Calculated properties

Task: estimate the LAK on r2SCAN geometries result for an O atom (bonded to 4 In; 3.45 Å from the defect) at an O vacancy (charge 0; the missing O was bonded to 4 In; nearest metals In at 1.7 Å, In at 2.0 Å, In at 2.3 Å, In at 2.7 Å and In at 3.4 Å) in amorphous In2O3 (remark: such values missed their lab check; a learned potential made the glass; the sign means little, as η is near 1).
Answer: ¹⁷O quadrupole coupling C_Q (eQV_zz/h) 1.22 MHz

Q: What does RPBE on r2SCAN geometries give for Os migration by the interstitial mechanism in Ta4N3 (space group I4/mmm) (vacancy-ordered rock-salt structure) (remark: not checked against measurements)?
A: The migration barrier within the (001) plane is 2.64 eV, the upper bound on the 3D migration barrier is 3.30 eV and the formation energy of the highest transition state for Os migration, referenced to bulk Os is 9.36 eV.

Q: What does r2SCAN+rVV10 with spin–orbit coupling give for Ge on S's site in free-standing monolayer 1T-HfS2 (remark: such values missed their lab check)?
A: The (2+/0) thermodynamic transition level above the valence band edge is 1.04 eV, the (2+/0) thermodynamic transition level below the conduction band edge is 0.52 eV and the vacuum-aligned ε(+2/0) is -5.60 eV.

Q: What does ωB97X-D3(BJ) give for the reactant-side complex (gas-phase ligand exchange, NbI5 + Al(C2H5)3 → Nb(C2H5)I4 + Al(C2H5)2I) (S = 0)?
A: The ΔS with respect to the free reactants at 298 K and 1 bar is -194.9 J/(mol K) and the net Hirshfeld charge on the first reactant moiety is 0.24 e.

Task: estimate the rev-vdW-DF2//r2SCAN+rVV10 result for a neutral Al atom on Ge's site in Cl-terminated Ge(110) (cell cross-section 1.36 nm² parallel to the surface) (remark: r2SCAN+rVV10 missed its lab check; includes the strain of a crowded layer).
Answer: E_seg(6→surface), negative = favourable -0.92 eV, segregation energy from the 6th to the 2nd atomic layer, negative if favorable -0.16 eV, energy change on moving the atom from the sixth layer to the third layer -0.18 eV and segregation energy from the sixth to the fourth atomic layer, negative if favourable -0.19 eV

Task: estimate the HSE06 on r2SCAN geometries result for zirconium interstitial in amorphous HfO2 (energetically preferred site of each cell, arithmetic mean over cells) (remark: not checked against measurements; a learned potential made the glass; charge or spin leaves the guest in some cells; a charge between them is left out, as it didn't stay on the guest).
Answer: (3+/+) thermodynamic transition level above the valence band edge 4.18 eV

Q: What does LAK on r2SCAN geometries give for an In atom (bonded to 7 O at 2.10 to 2.39 Å) in amorphous indium gallium zinc oxide with an atomic ratio of In:Ga:Zn = 3:2:1 (defect-free, melt-quenched sample 6) (remark: such values missed their lab check, which had only other elements; a learned potential made the glass)?
A: The indium-115 quadrupolar coupling C_Q is 183 MHz.

Task: estimate the HSE06 result for N_O near the SiO2/Al0.25Ga0.75N polar-face interfaces (2.2 Å deep in a-SiO2 beyond interface no. 1 (metal-polar Al0.25Ga0.75N(0001)), site bound to 2 Si) (remark: one site in one model; includes a wider rearrangement of the stack; this method missed its lab check).
Answer: defect level (0/-1) above EV of a-SiO2 2.29 eV and EC − Et (0/-1, a-SiO2) 5.18 eV

Q: What does TASK on r2SCAN geometries give for Ge (Fd-3m) with Zn on 0.781% of the Ge sites (3.4×10²⁰ cm⁻³) (periodic array of neutral dopants, at the undoped r2SCAN lattice, no spin-orbit coupling, conduction band edge taken at L) (remark: not checked against measurements)?
A: The energy difference between the valence band edge and the Fermi level (Ev − EF) is 0.318 eV and the depth of the Fermi level below the CBM is 1.006 eV.

Q: What does optB88-vdW//rev-vdW-DF2 give for the reaction Ir(CO)2* → Ir(CO)* + CO* on Ir(100) (remark: this method puts whole depositions too far uphill)?
A: The reaction energy with each species adsorbed separately is -0.21 eV.

Task: estimate the BEEF-vdW on rescaled rev-vdW-DF2 geometries result for Mo in place of one Ti atom 4.6 Å below the Si/Ti-terminated C54-TiSi2(131) surface (axes a < b < c) (remark: the same calculation in rev-vdW-DF2 missed its lab check on pure metals).
Answer: substitution energy of Mo for Ti relative to bulk Mo and bulk Ti 0.13 eV

Task: estimate the result of a mean-field microkinetic model on RPBE//rev-vdW-DF2 (worse than guessing on published processes) for thermal ALD of CuAl2 on Al-terminated θ-CuAl2(001) from Cu(hfac)(cod), then Al(CH3)3 (doses: 10 Pa for 2 s then 100 Pa for 10 s, with 5 s purges, cod: 1,5-cyclooctadiene, hfac: hexafluoroacetylacetonate) (remark: this model missed its lab check; the precursor already loosens a ligand as it lands; the model has no sink for the precursor's carbon, so any that stays limits growth; saturation is unsure, as dense layers rebuild the surface; no growth of CuAl2, with solid C favoured; that may be false, as this functional puts deposition too far uphill).
Answer: net growth per cycle (GPC) of Al at 100 °C 0.00 atoms/nm², net growth per cycle (GPC) of Cu at 100 °C 0.00 atoms/nm², net growth per cycle (GPC) of Al at 200 °C 0.00 atoms/nm² and net growth per cycle (GPC) of Cu at 200 °C 0.00 atoms/nm²

Q: What does r²SCAN give for a V_Si(H)_2 complex in the near-interface region of HfO2 on Si(001) (top interface HfO2/Si(001), no. 1, 3.1 Å on the Si side) (remark: one site in one model; includes a wider rearrangement of the stack; its rebonding leaves an atom further out short of a bond; the passivant doesn't stay bonded at the defect; its depth differs with its charge; not checked against measurements)?
A: The energy released on binding 2 free H atoms at constant charge +2 is 3.82 eV.

Task: estimate the r2SCAN with a full core hole result for an O atom (neighbours Ga at 1.81 Å (which has 4 O), In at 2.09 Å (5 O), In at 2.15 Å (5 O), Zn at 2.37 Å (5 O)) in reduced-density amorphous InGaZnO4 (ρ = 5.53 g cm⁻³) (defect-free quenched configuration #8, spectral broadening 1 eV, measured ZnO peak used as the energy calibration standard) (remark: such values missed their lab check; a learned potential made the glass).
Answer: onset energy of the oxygen K-edge NEXAFS spectrum at the 0.25 Mb level 532.34 eV, spectral centroid Ec of the oxygen K-edge absorption in the range 528 to 548 eV 538.74 eV, energy of the 1st of 2 peaks in the oxygen K-edge X-ray absorption spectrum 533.7 eV and O K-edge absorption peak energy (2nd of 2 peaks) 536.4 eV

Task: estimate the rev-vdW-DF2//r2SCAN+rVV10 result for NH2 adsorbed on GaAs(110), with one OH on each top Ga and one H on each top As (coverage 0.74 per nm², reacted: NH3 (with H from the surface, unbound)) (remark: not checked against measurements; the surface is metastable, as it has a lower form; other products may be lower).
Answer: adsorption energy with surface reaction, referenced to the gas-phase molecule (exothermic negative) -2.44 eV

Task: estimate the LDA on r2SCAN+rVV10 geometries result for a vacuum-separated Hf0.5Zr0.5O2 (001) slab containing 3 cation planes and constructed from the non-centrosymmetric orthorhombic structure (space group Pca2_1) (polarization along c, alternating Hf and Zr planes, 1×2 supercell, 1 O²⁻ moved from the negative to the positive surface per 53 Å² cell) (remark: not checked against measurements; the bare film is only metastable; it may have no barrier to the lower form; only metastable).
Answer: total-energy difference from the pristine slab per charge pair introduced at the surfaces (negative = stabilizing) -1.927 eV

Task: estimate the harmonic transition-state theory on RPBE//rev-vdW-DF2 result for the decomposition of HI* to H* and I* on the (10-12) surface of TaSi2, Si-terminated and precovered with 6.5 I per nm² (1.53 nm² of surface per periodic cell) (remark: the barrier may be too high, as the path starts above the reactants' lowest state; the layer rearranges into a higher form than its reference, and a lower one may exist; the search may have missed a lower arrangement of the layer).
Answer: decadic logarithm of the reactive sticking coefficient at 300 °C in the absence of blocking by the layer -16.5

Task: estimate the B3LYP-D4/C-PCM result for the fourth intermediate in the aqueous cleavage of the Si-N bond of Si(OSiH3)(NH2)2-NHSiH3 (a cluster model of silicon oxynitride) by H3PO4 with H3O⁺ (3 further explicit waters, etchant at 1 mol/L, its parts already together, associative path; at this point: adduct).
Answer: Si–N distance to the leaving group 1.758 Å

Task: estimate the r2SCAN ΔSCF result for the Se_Si-Te_Si complex in Si (charge 0, atom: Si with 3 Si at 2.33 to 2.34 Å and 1 Te at 2.57 Å, 2.6 Å from the defect) (remark: such values missed their lab check; one k-point can split like atoms by about 0.3 eV; the frozen core may make Si's shifts 10 to 20% too large).
Answer: Si 2p BE shift due to initial-state effects, relative to the perfect lattice 0.57 eV

Q: What does r2SCAN+rVV10 give for the reaction Sn-O + NH3 → Sn-NH2 + H-O of one molecule with one Sn-O bond in SnO2 in the amorphous state (in the product formed at one 2.01 Å bond chosen for its low-lying saddle point, between the attacked Sn (bonded to 6 O) and the leaving O (bonded to 3 Sn, at 132° and 138° to the bond)) (remark: a learned potential made the glass; other bonds change too; the attacked bond doesn't fully break)?
A: The Sn–O distance for the scissile bond (attacked to departing atom) is 2.12 Å, the separation between the Sn under attack and the incoming molecule's N is 2.29 Å, the internuclear distance r from the transferred H to the N of the attacking molecule is 3.39 Å and the r(leaving O···transferred H) is 0.99 Å.

Q: What does r2SCAN with semicore states give for an In atom (bonded to 5 O at 2.04 to 2.26 Å) in amorphous indium gallium zinc oxide with an atomic ratio of In:Ga:Zn = 2:1:3 (defect-free, melt-quenched sample 5) (remark: such values missed their lab check, which had only other elements; a learned potential made the glass)?
A: The indium-115 quadrupolar coupling C_Q is 286 MHz.

Task: estimate the rev-vdW-DF2 result for the reaction Pt(acac)2(g) → Pt(s) + 3 C2H2(g) + 4 CO(g) + 4 H2(g) (acac: acetylacetonate) (remark: this method missed its lab check, putting depositions too far uphill).
Answer: electronic contribution to the reaction energy 12.26 eV, Gibbs reaction energy at 200 °C, all gases at 1 bar each 3.79 eV, Gibbs reaction energy at 300 °C, all gases at 1 bar each 2.31 eV and Gibbs reaction energy at 400 °C, all gases at 1 bar each 0.83 eV

Task: estimate the ωB97X-D3(BJ) result for gaseous GeCl(OCH3)3.
Answer: dipole moment μ 0.40 D

Q: What does RPBE//rev-vdW-DF2 give for CO on NiSi(111), Ni/Si-terminated, precovered with CO at 8.6 nm⁻² (1.16 nm² of surface per periodic cell) (remark: the same calculation in rev-vdW-DF2 missed its lab check on clean surfaces; the layer rearranges into a higher form than its reference, and a lower one may exist)?
A: The energy of adsorption (negative = exothermic) is 0.03 eV and the E_ads − E_ads(clean surface), positive if weaker is 0.71 eV.

Task: estimate the transition-state theory on r2SCAN+rVV10 result for a single boron adatom on a bare TaC(100) surface (remark: this method missed its lab check on barriers).
Answer: single-path hopping rate in the most favourable direction at 25 °C 3e+06 s⁻¹, single-path hopping rate in the most favourable direction at 100 °C 4.6e+07 s⁻¹, single-path hopping rate in the most favourable direction at 250 °C 1e+09 s⁻¹ and single-path hopping rate in the most favourable direction at 400 °C 5.8e+09 s⁻¹

Q: What does ωB97M-V/C-PCM//B3LYP-D4 give for the splitting of Ge(OH)3-OSiH3 (model cluster for the oxide of SiGe) at its Ge–O bond with OH⁻ as the etchant in aqueous medium (2 additional explicit H₂O, etchant at 1 mol L⁻¹, associative reaction path) (remark: this method missed its lab check; the change with temperature is unreliable)?
A: The log10 of the per-bond transition state theory rate in s⁻¹ at 80 °C in 1 M etchant is 8.5.

Task: estimate the optB88-vdW on rev-vdW-DF2 geometries result for an ordered monolayer of the alcohol C10H5F17O (R-OH → RO* + ½ H2, R = 1H,1H,2H,2H-perfluorodecyl) on pristine Ni(111) (coverage 2.75 molecules nm⁻², 1 per surface cell) (remark: not checked against measurements).
Answer: reaction energy per molecule relative to the uncoated surface and gas-phase molecules (negative = favorable) -1.70 eV

Task: estimate the PBE0-D3(BJ)/SMD//B3LYP-D4 result for cleavage of the Si–C bond in Si(OSiH3)(OH)2-CH3, a molecular model of low-k organosilicate glass, by the NH2O⁻ ion in water (microsolvated by 3 extra waters, 1 mol/L etchant, direct reaction without forming an adduct, not the most favorable path found) (remark: this method missed its lab check).
Answer: largest free energy barrier at 25 °C measured from the reactants or any preceding minimum 153.6 kJ/mol

Task: estimate the ωB97X-D3(BJ) result for an intermediate of the gas-phase ligand exchange Pt(CH3)2(cod) + AlH(CH3)2 → PtH(CH3)(cod) + Al(CH3)3 (singlet, with both the old and the new bonds; cod: 1,5-cyclooctadiene).
Answer: length of the Pt–C bond that is cleaved in the reaction 2.37 Å, Pt–C Mayer BO (bond cleaved in the reaction) 0.49, length of the Al–H bond that is cleaved in the reaction 1.82 Å, Al–H Mayer BO (bond cleaved in the reaction) 0.45, separation of the platinum and hydrogen atoms between which the reaction forms a bond 1.73 Å and Mayer bond order (MBO) of the Pt–H bond created during the reaction 0.44

Q: What does LDA give for cation–anion codoped Pca2₁ ZrO2 (La on 3.12% of cation sites, H on 1.56% of anion sites) (unstressed, one Zr31LaO63H SQS, uniform polarization inversion, polar → tetragonal → reversed polar) (remark: not checked against measurements)?
A: The transition-state energy for polarization switching, relative to the initial polar state is 40.4 meV per formula unit, the energy of the switched state referenced to the as-built state, dopants staying on the same sites is 12.1 meV per formula unit and the spontaneous polarization Ps (half the switched charge along c) is 53.4 μC/cm2.

Q: What does r2SCAN+rVV10 give for a C atom (bonded to 2 H and 2 C; 2.7 Å above the adsorbate-free surface's top heavy atom) of intact adsorbed BuSH on uncovered, distorted (100) face of TaN in its cubic phase (coverage 0.65 × 10¹⁴ cm⁻²) (remark: the thin slab distorts; the surface is metastable, as it has a lower form)?
A: The minimum bond distance r_min(C–H) is 1.10 Å, the longest C–H bond length is 1.11 Å and the bond length d(C-C) is 1.52 Å.

Q: What does r2SCAN-D4//rev-vdW-DF2 give for the sublimation 1/2 Li2(hmds)2(C5H10O)2(s) → LiC11H28NOSi2(g) (C5H10O has SMILES C1CCOCC1) (crystal of discrete molecules packed in P21/c, 4 f.u. in the primitive cell) (remark: the same calculation in rev-vdW-DF2 missed its lab check on differences between like compounds)?
A: The ΔE_sub (static, no vibrations) is 161.8 kJ/mol and the approximate solid-to-gas enthalpy change at 298 K (static energy change − 2RT) is 156.9 kJ/mol.